Computed values

hexagonal Au2InPd3 [P-6m2, #187] by SevenNet-l3i5 (machine-learned potential) => Hill-averaged shear modulus G_H 18.79 GPa, VRH-averaged elastic modulus E 53.61 GPa, elastic constant C11 153.1 GPa, elastic constant C12 122.3 GPa, elastic constant C13 96.53 GPa, elastic constant C33 159.7 GPa
rhombohedral F6MnV [R-3, #148] by PET-OMat-S (machine-learned potential) => Hill-averaged shear modulus G_H 12.48 GPa, VRH-averaged elastic modulus E 27.51 GPa, elastic constant C11 27.35 GPa, elastic constant C12 -10.45 GPa, elastic constant C13 12.46 GPa, elastic constant C33 51.78 GPa
In4AlAsSb4 [R3m] by PET-MAD-S 1.6 (machine-learned potential) => Hill-averaged shear modulus G_H 22.87 GPa, VRH-averaged elastic modulus E 58.99 GPa, elastic constant C11 78.67 GPa, elastic constant C12 30.29 GPa, elastic constant C13 27.81 GPa, elastic constant C33 92.39 GPa
L21 InPd2Ti by PET-OMAD-S (machine-learned potential) => Hill-averaged shear modulus G_H 29.73 GPa, VRH-averaged elastic modulus E 83.70 GPa, elastic constant C11 161.9 GPa, elastic constant C12 145.7 GPa, elastic constant C44 65.25 GPa, ν_VRH 0.408
RaCd2As2 [P-3m1] by PBEsol => Hill-averaged shear modulus G_H 26.90 GPa, VRH-averaged elastic modulus E 68.38 GPa, elastic constant C11 91.71 GPa, elastic constant C12 29.18 GPa, elastic constant C13 29.46 GPa, elastic constant C33 88.28 GPa
LiYTe2 [P4/mmm] by PET-OMat-S (machine-learned potential) => Hill-averaged shear modulus G_H 24.27 GPa, VRH-averaged elastic modulus E 61.35 GPa, elastic constant C11 69.33 GPa, elastic constant C12 28.61 GPa, elastic constant C13 19.74 GPa, elastic constant C33 121.9 GPa
tetragonal Al2CO (aluminum monoxycarbide) [P-4m2, #115] by MACE-MPA-0 (machine-learned potential) => Hill-averaged shear modulus G_H 92.72 GPa, VRH-averaged elastic modulus E 236.1 GPa, elastic constant C11 346.1 GPa, elastic constant C12 89.28 GPa, elastic constant C13 122.2 GPa, elastic constant C33 223.3 GPa
trigonal Ga5InP5Sb [P3m1, #156] by PBEsol => Hill-averaged shear modulus G_H 39.53 GPa, VRH-averaged elastic modulus E 100.0 GPa, elastic constant C11 124.9 GPa, elastic constant C12 47.90 GPa, elastic constant C13 34.83 GPa, elastic constant C33 155.1 GPa
tetragonal Li3NaTe2 [P-4m2, #115] by MACE-MPA-0 (machine-learned potential) => Hill-averaged shear modulus G_H 14.93 GPa, VRH-averaged elastic modulus E 36.27 GPa, elastic constant C11 41.87 GPa, elastic constant C12 8.98 GPa, elastic constant C13 11.64 GPa, elastic constant C33 42.27 GPa
tetragonal As2Cu3W [P-4m2, #115] by PET-OMat-S (machine-learned potential) => Hill-averaged shear modulus G_H 42.01 GPa, VRH-averaged elastic modulus E 113.7 GPa, elastic constant C11 160.0 GPa, elastic constant C12 95.74 GPa, elastic constant C13 109.1 GPa, elastic constant C33 252.3 GPa
orthorhombic Hf2Si2TiZr [Fmm2, #42] by PET-OMAD-S (machine-learned potential) => Hill-averaged shear modulus G_H 80.44 GPa, VRH-averaged elastic modulus E 198.1 GPa, ν_VRH 0.231, polycrystalline longitudinal sound velocity 5.161 km/s, v_t (polycrystal) 3.052 km/s, elastic-constant Debye temperature T_D 386.2 K
cubic V4WZr [F-43m, #216] by MACE-MPA-0 (machine-learned potential) => Hill-averaged shear modulus G_H 60.74 GPa, VRH-averaged elastic modulus E 165.0 GPa, elastic constant C11 259.5 GPa, elastic constant C12 160.6 GPa, elastic constant C44 69.72 GPa, ν_VRH 0.358
BaGaAlSe4 [P4/nbm] by PET-MAD-S 1.6 (machine-learned potential) => Hill-averaged shear modulus G_H 17.34 GPa, VRH-averaged elastic modulus E 43.48 GPa, elastic constant C11 48.16 GPa, elastic constant C12 17.60 GPa, elastic constant C13 15.11 GPa, elastic constant C33 77.73 GPa
C54 Al2Ru by r²SCAN => Hill-averaged shear modulus G_H 115.7 GPa, VRH-averaged elastic modulus E 287.5 GPa, E − E(I4/mmm) -19.72 meV atom⁻¹, ν_VRH 0.242, polycrystalline longitudinal sound velocity 7.377 km/s
SrMnCoP2 [I-4m2] by PET-OMat-S (machine-learned potential) => Hill-averaged shear modulus G_H 48.47 GPa, VRH-averaged elastic modulus E 119.3 GPa, elastic constant C11 174.3 GPa, elastic constant C12 48.27 GPa, elastic constant C13 48.13 GPa, elastic constant C33 77.60 GPa
tetragonal CsIN3Rb [P42_12, #90] by PET-MAD-S 1.6 (machine-learned potential) => Hill-averaged shear modulus G_H 9.07 GPa, VRH-averaged elastic modulus E 22.81 GPa, frequency of the highest optical mode at Γ in the computed cell 2121 cm-1, ΔH_mix relative to Rb2N3I (P4/mbm) and Cs2N3I (P4/mbm) 6.007 meV atom⁻¹, ν_VRH 0.257, polycrystalline longitudinal sound velocity 2.722 km/s
orthorhombic ClH4K5 [Immm, #71] by SOGGA => Hill-averaged shear modulus G_H 10.35 GPa, VRH-averaged elastic modulus E 25.31 GPa, ν_VRH 0.222, polycrystalline longitudinal sound velocity 4.247 km/s, v_t (polycrystal) 2.538 km/s
Mg3ZnSn2O8 [R-3m] by rigid-ion Morse (force field) => Hill-averaged shear modulus G_H 49.22 GPa, VRH-averaged elastic modulus E 133.2 GPa, elastic constant C11 249.6 GPa, elastic constant C12 113.6 GPa, elastic constant C13 87.97 GPa, elastic constant C33 276.2 GPa
TaRuIrAl [Pmmm] by PET-OMat-S (machine-learned potential) => Hill-averaged shear modulus G_H 99.09 GPa, VRH-averaged elastic modulus E 260.6 GPa, ν_VRH 0.315, polycrystalline longitudinal sound velocity 5.155 km/s, v_t (polycrystal) 2.681 km/s, elastic-constant Debye temperature T_D 361.4 K
monoclinic Se2SnTe2Ti [C2/m, #12] by PET-MAD-S 1.6 (machine-learned potential) (remark: doubtful: it relaxed to a cell whose proportions differ from the given one's by over 8%) => Hill-averaged shear modulus G_H 10.68 GPa, VRH-averaged elastic modulus E 27.25 GPa, ν_VRH 0.275, polycrystalline longitudinal sound velocity 2.507 km/s, v_t (polycrystal) 1.396 km/s, elastic-constant Debye temperature T_D 150.2 K
trigonal Ag2IrY3 [P-3m1, #164] by PET-OMAD-S (machine-learned potential) => Hill-averaged shear modulus G_H 34.86 GPa, VRH-averaged elastic modulus E 92.78 GPa, elastic constant C11 140.4 GPa, elastic constant C12 76.01 GPa, elastic constant C13 61.04 GPa, elastic constant C33 146.0 GPa
MgPt2Sn [I4/mmm] by MACE-MPA-0 (machine-learned potential) (remark: doubtful: it relaxed to a cell whose proportions differ from the given one's by over 8%) => Hill-averaged shear modulus G_H 27.19 GPa, VRH-averaged elastic modulus E 75.90 GPa, elastic constant C11 164.1 GPa, elastic constant C12 90.63 GPa, elastic constant C13 97.26 GPa, elastic constant C33 204.0 GPa
rhombohedral AsGa7N2P4 [R3m, #160] by PBEsol => Hill-averaged shear modulus G_H 48.23 GPa, VRH-averaged elastic modulus E 123.4 GPa, elastic constant C11 154.6 GPa, elastic constant C12 63.70 GPa, elastic constant C13 50.69 GPa, elastic constant C33 200.0 GPa
Ga3AlP3Sb [Amm2] by MACE-MPA-0 (machine-learned potential) => Hill-averaged shear modulus G_H 36.02 GPa, VRH-averaged elastic modulus E 92.86 GPa, ν_VRH 0.289, empirical Vickers hardness estimate 5.439 GPa, polycrystalline longitudinal sound velocity 5.444 km/s, v_t (polycrystal) 2.966 km/s
tetragonal NbRuZr [I4mm, #107] by PET-MAD-S 1.6 (machine-learned potential) => Hill-averaged shear modulus G_H 80.99 GPa, VRH-averaged elastic modulus E 204.5 GPa, elastic constant C11 276.9 GPa, elastic constant C12 99.09 GPa, elastic constant C13 83.46 GPa, elastic constant C33 216.7 GPa
monoclinic AlAsB3P3 [Pm, #6] by PET-OMAD-S (machine-learned potential) => Hill-averaged shear modulus G_H 82.98 GPa, VRH-averaged elastic modulus E 203.8 GPa, ν_VRH 0.228, empirical Vickers hardness estimate 12.53 GPa, polycrystalline longitudinal sound velocity 8.392 km/s, v_t (polycrystal) 4.981 km/s
monoclinic Ge3O8Si [C2/m, #12] by PBEsol => Hill-averaged shear modulus G_H 149.1 GPa, VRH-averaged elastic modulus E 372.0 GPa, ν_VRH 0.247, polycrystalline longitudinal sound velocity 8.795 km/s, v_t (polycrystal) 5.097 km/s
rhombohedral KTaF6 (potassium hexafluorotantalate) [R-3m, #166] by PET-MAD-S 1.6+D3(BJ) (machine-learned potential) => Hill-averaged shear modulus G_H 9.77 GPa, VRH-averaged elastic modulus E 26.07 GPa, E − E(R-3) -31.11 meV atom⁻¹, ν_VRH 0.335, polycrystalline longitudinal sound velocity 2.912 km/s, v_t (polycrystal) 1.452 km/s
tetragonal Ga2GeSe [I-42d, #122] by PET-MAD-S 1.6 (machine-learned potential) => Hill-averaged shear modulus G_H 30.63 GPa, VRH-averaged elastic modulus E 78.67 GPa, elastic constant C11 86.81 GPa, elastic constant C12 48.97 GPa, elastic constant C13 45.22 GPa, elastic constant C33 94.10 GPa
tetragonal C2Hf3N2Ti [P4/mmm, #123] by PET-OMat-S (machine-learned potential) => Hill-averaged shear modulus G_H 172.8 GPa, VRH-averaged elastic modulus E 420.0 GPa, elastic constant C11 483.6 GPa, elastic constant C12 163.1 GPa, elastic constant C13 107.2 GPa, elastic constant C33 490.3 GPa
orthorhombic CdHg2S5Zn2 [Imm2, #44] by PET-OMAD-S (machine-learned potential) => Hill-averaged shear modulus G_H 21.31 GPa, VRH-averaged elastic modulus E 57.65 GPa, ν_VRH 0.353, polycrystalline longitudinal sound velocity 3.978 km/s, v_t (polycrystal) 1.898 km/s, elastic-constant Debye temperature T_D 224.8 K
trigonal Ba2Sb2Sr [P-3m1, #164] by PET-OMat-S+D3(BJ) (machine-learned potential) => Hill-averaged shear modulus G_H 11.30 GPa, VRH-averaged elastic modulus E 29.83 GPa, elastic constant C11 44.54 GPa, elastic constant C12 24.45 GPa, elastic constant C13 17.81 GPa, elastic constant C33 41.04 GPa